Calculated properties

When Nb at the Σ11 (113)[1-10] symmetric tilt grain boundary of fcc Rh (Γ = 1/0.84 atoms/nm²) is calculated with RPBE (remark: only its sign in r2SCAN was checked against measurements), the ΔW<sub>sep</sub> per solute atom (Rice-Wang), solute at the most stable site of either fracture surface, negative for embrittlement is -0.04 eV.

When Mn at the coincidence-site interface joining Rh(111) to TiN(001) (A = 1.00 nm² per solute, coincidence lattice of 16:11 surface meshes, azimuthal rotation 4.3°, TiN strained by 2.4% and -0.8%) is calculated with PBEsol (remark: the same calculation in r2SCAN missed its lab check; an idealized interface, with no sites tried inside the TiN), the Rice-Wang strengthening energy per solute atom (positive = strengthening, negative = embrittling), solute remaining on the Rh surface is 0.04 eV.

When O at the Ir(111)/TaN(0001) coincidence interface with N-terminated WC-type TaN (A = 1.02 nm² per solute, coincidence lattice of 16:13 surface meshes, azimuthal rotation 13.9°, TaN strained by 2.7% and 2.7%) is calculated with RPBE (remark: the same calculation in r2SCAN missed its lab check; an idealized interface, with no sites tried inside the TaN; on the faces it's nearly two separate defects; the fracture surfaces are metastable), the Rice-Wang strengthening energy per solute atom (positive = strengthening, negative = embrittling), solute remaining on the Ir surface is -1.75 eV.

When ruthenium at the coincidence-site-lattice interface between copper (111) and tantalum-terminated rock-salt TaN(111) (A = 0.72 nm² per solute, coincidence lattice of 13:9 surface meshes, azimuthal rotation 13.9°, TaN strained by -2.3% and -2.3%) is calculated with r2SCAN (remark: this method missed its lab check; an idealized interface, with no sites tried inside the TaN; the partner has distorted; the conductor would break within itself first), the Rice-Wang change in cleavage work per impurity atom (negative when embrittling), impurity left on the TaN side of the cleaved interface is -0.40 eV and the W<sub>sep</sub>(segregated) − W<sub>sep</sub>(clean) per unit area, solute on the TaN fracture surface is -0.09 J/m^2.

When Al<sub>3</sub>Sc (L12, Cu3Au structure type), Σ5 (310)[001] symmetric tilt GB, Mg on Sc site (Γ = 1/1.06 atoms/nm²) is calculated with r2SCAN (remark: not checked against measurements), the ΔW<sub>sep</sub> per solute atom (Rice-Wang), solute at the most stable site of either fracture surface, negative for embrittlement is -0.44 eV, the change in work of separation per unit area (solute at its most stable site on either fracture surface) is -0.07 J/m^2 and the fracture-surface segregation energy, lowest over the sites of both surfaces, relative to substitutional solute in bulk Al<sub>3</sub>Sc (negative = attractive) is -1.43 eV.

When Ni-site P at the (111) twin boundary in NiSi (MnP structure type) (Γ = 1/1.14 atoms/nm²) is calculated with r2SCAN (remark: not checked against measurements; the cut leaves faces that lie above the crystal's plain ones), the ΔW<sub>sep</sub> per solute atom (Rice-Wang), solute at the most stable site of either fracture surface, negative for embrittlement is -2.55 eV, the change in work of separation per unit area (solute at its most stable site on either fracture surface) is -0.36 J/m^2 and the fracture-surface segregation energy, lowest over the sites of both surfaces, relative to substitutional solute in bulk NiSi (negative = attractive) is -4.02 eV.